Calculated properties

[RPBE//rev-vdW-DF2] an adlayer of hfac on Ru(0001), 1.59 nm² cell, hfac: hexafluoroacetylacetonate (remark: not checked against measurements; a forced packing, past saturation): average formation energy per adsorbate at a coverage of 3.8 nm⁻², relative to gas-phase H2O, CH4, HF and H2 = 13.16 eV, average formation energy per adsorbate at a coverage of 4.4 nm⁻², relative to gas-phase H2O, CH4, HF and H2 = 13.51 eV
[rev-vdW-DF2] overlayer of oxygen adatoms on the ZrSi2(021) slab terminated by Si (bulk axes c < a < b), 0.92 nm² cell (remark: not checked against measurements; the surface itself rearranges; lies above a mixture of thinner and denser layers in rev-vdW-DF2): adlayer formation energy per adsorbate at 6.6/nm², with gas-phase O2 as the reference state = -3.75 eV, adlayer formation energy per adsorbate at 8.7/nm², with gas-phase O2 as the reference state = -3.70 eV, adlayer formation energy per adsorbate at 10.9/nm², with gas-phase O2 as the reference state = -3.73 eV, adlayer formation energy per adsorbate at 13.1/nm², with gas-phase O2 as the reference state = -3.76 eV
[rev-vdW-DF2] adlayer of TaCp on Al-terminated Al3Ta(110), 1.86 nm² cell (remark: not checked against measurements; lies above a mixture of thinner and denser layers in rev-vdW-DF2; the program warned about an electronic state): integral formation energy per adsorbate at 3.2 nm⁻², Ta(s)/CH4(g)/H2(g) references = 4.92 eV
[optB88-vdW//rev-vdW-DF2] NH2/W(110), 1.14 nm² cell: adlayer formation energy per adsorbate at 0.9/nm², with gaseous NH3 and H2 as reference states = -1.36 eV, adlayer formation energy per adsorbate at 3.5/nm², with gaseous NH3 and H2 as reference states = -1.36 eV, adlayer formation energy per adsorbate at 5.3/nm², with gaseous NH3 and H2 as reference states = -1.34 eV, adlayer formation energy per adsorbate at 7.0/nm², with gaseous NH3 and H2 as reference states = -1.34 eV, adlayer formation energy per adsorbate at 7.9/nm², with gaseous NH3 and H2 as reference states = -1.22 eV, adlayer formation energy per adsorbate at 8.8/nm², with gaseous NH3 and H2 as reference states = -1.13 eV